Computed values

trigonal Zr2Sn2S3Se5 (P3m1), point defect As(Se) (site 2 of 5), site fraction 1/20 by DFT-LDA (remark: doubtful) → cell spin magnetic moment 0.199 Bohr magnetons, maximum atom-resolved spin moment 0.046 Bohr magnetons
La2Pd4As3Te (C222), Sn substituting for As (5-fold site), 1 in 9 by r²SCAN → energy of substitution 0.3 eV
triclinic Ta3NbO10 (P1), neutral point defect Vac(O) (site 1 of 10), 28-atom cell, μi = μi(pure element) by DFT-LDA (remark: doubtful: it includes the strain energy of another functional's geometry) → defect formation energy 7.1 eV
LiZrMn2Se6 (P-3m1), neutral Se vacancy (next to 3 Mn), 30-atom cell, from the pure elements by r²SCAN (remark: doubtful: it includes the strain energy of another functional's geometry) → defect formation energy 0.9 eV
monoclinic YSc6InN8 (C2/m), point defect O(N) (next to 4 Sc and 2 Y), site fraction 1/16 by OFR2 (remark: doubtful: it includes the strain energy of another functional's geometry) → energy of substitution -2.8 eV
RhPt2Ni2Al5, thin film exposing the (110) face, approximately 8 Å thick, indexed in the ordered unit cell, with Ir on the outermost Pt sites by HSE → vacuum work function 4.8 eV
monoclinic lead metastannate (PbSnO3) (C2/c), point defect S(O) (site 1 of 3), site fraction 1/24 by r²SCAN → unit cell dimension a 10.18 Å, b 5.762 Å, length of lattice vector c 10.18 Å, mean distance between the dopant and its 2 nearest neighbours 2.414 Å, change in cell volume per atom 2.899 %
LiYF4 (I41/a), (001) surface, 13.3 Å film by MGGAC → calculated E_gap 8.3 eV [expt.: bulk LiYF4 (scheelite, I41/a): band gap 10.0 eV]
tetragonal Zr4GaSi (I422) by r²SCAN → unit cell dimension a 6.662 Å, length of lattice vector c 5.375 Å
TiS2 (I41/amd), Se substituting for S, 1 in 32 by GGA-PBEsol → unit cell dimension a 6.809 Å, length of lattice vector c 9.618 Å, mean distance between the dopant and its 3 nearest neighbours 2.540 Å, change in cell volume per atom 0.433 %
monoclinic InGaSb2 (Pm), neutral point defect Vac(In) (site 3 of 3), 24-atom cell, μi = μi(pure element) by PET-OMat-S (machine-learned potential) → defect formation energy 2.0 eV
Sr3HfV2O9 (P-3m1), neutral Sr vacancy (site 1 of 2), 30-atom cell by HISS → cell spin magnetic moment 2 Bohr magnetons, maximum atom-resolved spin moment 0.573 Bohr magnetons
2H-tantalum diselenide (P6_3/mmc) by MS0 (remark: doubtful: the cell's symmetry or starting geometry may have kept it from a lower structure) → density of electronic states g(E) within roughly 0.4 eV on either side of the Fermi level 0.633 states/eV per atom
MnCoAlB2 (Amm2) by r²SCAN → formation energy from the elements -0.3 eV/atom
cubic NH4At (P-43m), point defect As(N), site fraction 1/8 by PET-MAD-S 1.6 (machine-learned potential) → energy of substitution 3.5 eV
hexagonal SnAsSe3 (P6_3mc), 2D sheet, 2-layer by r²SCAN → vacuum work function 5.1 eV